DFT results

compound & symmetry & theory & hyperbolic window width ΔE [eV] & C* (CIE L*C*h) & color coordinate L* & a* & CIE b* & minimum plasma frequency over polarization directions [eV] \\
\hline
Ti4MoSe4 & I4/m & r²SCAN & 0.00 & 8 & 77 & -1 & 8 & 2.33 \\